Calculated properties

Bi4PO4Br [C2/m] was studied in GGA-PBEsol, where its ⟨d⟩ from the Br site to its 22 NNs equals 3.638 Å.